Calculated properties

C28H10F8Te4 (P2_1/c, #14) / HSE06+D3 / computed band gap 1.85 eV
SnCd4Se4Te (R3m) / r²SCAN / lattice constant a 4.119 Å / lattice constant c 50.50 Å / density 6.793 g/cm³ / mean distance to the nearest neighbour 2.882 Å / shortest distance from Se to its first shell of neighbours 2.827 Å / longest distance from Se to its first shell of neighbours 2.966 Å
Co5Ni7 (C2/m, #12) / MEAM (force field) / bulk modulus 201 GPa
BaMnO2 (P3_121, #152) / GGA-PBEsol / volume 16.6 Å³ per atom
ordered Mg0.5Cd0.5BeS2 (P3m1, #156) / HSE06 / energy of formation -1.02 eV per atom
CuBiO2 (P2_1/m, #11) / EV93 / mean electron mass 0.47 electron masses
MgZrZn (P4/nmm) / r²SCAN / density of states within about 0.2 eV of the Fermi level 0.523 states/eV per atom
ordered CuCo2Sn0.75Si0.25 (R-3m, #166), at 8 GPa / r²SCAN (remark: doubtful) / volume 11.9 Å³ per atom
CaMgCo2Si2 (P-3m1, #164) / PET-OMat-S (machine-learned potential) / energy of formation -0.41 eV per atom
InCdCrBr6 (P312, #149) / GGA-PBEsol / net moment 0.33 μB per atom
YScCTe (P6_3mc, #186) / GGA-PBEsol / volume 19.6 Å³ per atom
Ni2In3 (P-3m1), -1.5% uniaxial strain along [11-20] / v2-sregTM / density of states within about 0.2 eV of the Fermi level 0.334 states/eV per atom
Nb3Ni2AgAl15 (Cm, #8) / HSE06 / volume 16.0 Å³ per atom
Na2Ga2GeSn (P-6m2) / PBEsol+SOC / volume 20.7 Å³ per atom
Ga5Sb3Se3 (Pmm2, #25) / GGA-PBEsol (remark: doubtful: the gap is so narrow that the bands may be crossed or inverted) / computed band gap 0.03 eV
MgHf2Ni4Al (P-3m1) / PET-OMat-S (machine-learned potential) / volume 14.8 Å³ per atom